Calculated properties

WMoO6, sheet, -1% biaxial strain in its plane by SCAN (remark: doubtful) => electron affinity (EA) 7.65 eV